gaseous HNEtMe, name: ethylmethylamine / binary-encounter-Bethe (BEB) theory on G0W0 levels//ωB97X-D3(BJ) (remark: not checked against measurements) / electron energy at the ionization cross section maximum 74 eV
α-cristobalite SiO2(101) with 4.9 single silanols per nm², reaction O-La(iPrCp)2* + O3 → O-La(iPrCp)(iPrCpO3)* (oxidant's insertion; following O-H* + La(iPrCp)3 → O-La(iPrCp)2* + iPrCpH; the grafted La is bonded to two O and two OH of the surface), 1.63 nm² cell / r2SCAN+rVV10 (remark: not checked against measurements; a barrierless path may exist; a higher saddle may lie on the way; one determinant describes ozone poorly; the reference surface relaxed to a lower form) / relative energy of the transition state (zero = separated reactants) -0.02 eV
h-BN, B-site Mg next to B-site Mg, at the measured lattice, charge -1, spin 1/2, about C1 symmetry, nucleus: Mg with 4 N at 1.89 to 2.37 Å, part of the defect, 2.0 Å from the atom with the most spin / HSE (remark: this charge is never the stable one; the isotropic part lacks core polarization) / ²⁵Mg A-tensor eigenvalue closest to zero 4.58 MHz / ²⁵Mg A-tensor eigenvalue ranked second by absolute value 6.30 MHz / largest-magnitude ²⁵Mg A-tensor eigenvalue 6.43 MHz
Se at the Cu(111)/TiN(111) coincidence interface with N-terminated TiN, solute coverage 1 atom per 0.66 nm², 4:3 coincidence cell, 30° rotation, TiN strained -2.4% and -2.4% / r²SCAN (remark: not checked against measurements; an idealized interface, with no sites tried inside the TiN) / surface segregation energy, substitutional solute in bulk Cu to the TiN fracture surface, negative if bound -0.35 eV
In-doped wurtzite CdSe (P6₃mc) with 6.25% of the Cd sites replaced by In (1.1×10²¹ cm⁻³), without spin-orbit coupling, r2SCAN+rVV10 cell size and shape kept as before doping, periodically spaced neutral dopants / TASK on r2SCAN geometries (remark: the same calculation in HSE06 missed its lab check) / computed doping-induced band gap change between the host-like band edges -0.277 eV
O vacancy near the interface of SiO₂ on the polar faces of Al₀.₂₅Ga₀.₇₅N, depth 4.7 Å in a-SiO₂ from interface 2 with the N face (0001̄) of Al₀.₂₅Ga₀.₇₅N, site with 2 Si neighbours / HSE (remark: one site in one model; a metastable level; its rebonding leaves an atom further out short of a bond; this method missed its lab check) / thermodynamic charge-state transition energy (+2/+1) from the valence band top of Al₀.₂₅Ga₀.₇₅N 2.29 eV / (+2/+1) charge transition level below the CBM of Al₀.₂₅Ga₀.₇₅N 1.43 eV / (+2/+1) charge transition level above the a-SiO₂ VBM 3.13 eV / (+2/+1) charge transition level below the CBM of amorphous SiO₂ 4.34 eV / thermodynamic charge-state transition energy (+1/0) from the valence band top of Al₀.₂₅Ga₀.₇₅N 0.68 eV / (+1/0) charge transition level below the CBM of Al₀.₂₅Ga₀.₇₅N 3.04 eV
tetragonal rutile SnO₂, Sn-site Cu, N↑ − N↓ equivalent to 2 μB at q = -1 and 1 μB at q = -2 / HISS (remark: such values missed their lab check) / full width at half maximum of the emission band at 0 K for hole capture at charge -2 0.53 eV
GaN, Ga-site Cd next to Ga-site Cd, global-minimum configuration found for each charge state / DD-r2SCAN (remark: not checked against measurements) / relaxation volume in charge state -1 with the Fermi level at the valence band maximum 17.0 Å3 / relaxation volume ΔV_rel of the -1 charge state, Fermi energy at the conduction band edge 10.9 Å3 / formation energy shift per percent of tensile biaxial (001) strain, q = -1, at EF = EV -351 meV/% / strain derivative of the defect formation energy for uniaxial stress along [100] (tensile strain positive), charge state -1, EF at the VBM, minimum over defect orientations -125 meV/% / maximum strain derivative of the defect formation energy over orientations, uniaxial tension along [100], charge state -1, Fermi level at the VBM -114 meV/%
O-vacancy–2H complex near the interface of a SiO₂ overlayer on the polar GaN faces, 2.5 Å from the Ga-face GaN (0001) interface (interface 1) into the amorphous SiO₂ / HSE (remark: one site in one model; the passivant doesn't stay bonded at the defect; the defect moves or rebonds away from this site; this method missed its lab check) / thermodynamic charge-state transition energy (+4/+2) from the valence band top of GaN 1.37 eV
Te-doped 2H-MoS₂ (P63/mmc) with 2.08% of S sites substituted (7.7×10²⁰ cm⁻³), layered bulk crystal, periodically repeated neutral dopants, lattice parameters fixed at the undoped r2SCAN+rVV10 values / r2SCAN+rVV10 (remark: not checked against measurements) / average linear lattice strain if the cell were allowed to relax 0.397 % / stress-free strain along c 0.808 % / in-plane lattice strain (⊥ c) on relaxing the cell 0.191 % / linear lattice strain per unit dopant concentration 5.16 Å3 / computed change in Eg due only to the lattice strain from the dopants 0.040 eV
the aqueous equilibrium [Ru(OH)4(H2O)2] + NO3⁻ + H⁺ ⇌ [Ru(NO3)(OH)3(H2O)2] + H2O, ligand, in any protonation state: nitrate / ωB97M-V/SMD//B3LYP-D4 with 12 explicit outer waters (remark: not checked against measurements, and ωB97M-V/SMD's mean absolute error on binding constants is 2.5 log units) / log10(Keq) at T = 25 °C 0.4 / standard Gibbs free energy of reaction at 25 °C -2.1 kJ/mol
In-Ga-Zn oxide (amorphous, 1:2:1 metal atomic ratio), O atom (bonded to 1 In, 1 Ga and 1 Zn; 3.84 Å from the defect) at interstitial H (charge +1; as a hydroxyl; nearest metals Ga at 2.4 Å, Ga at 2.5 Å, In at 2.6 Å, Ga at 2.7 Å and In at 3.0 Å) / r²SCAN (remark: such values missed their lab check; a learned potential made the glass) / C_Q (e²qQ/h) of ¹⁷O 2.98 MHz / asymmetry parameter η of the electric field gradient tensor 0.54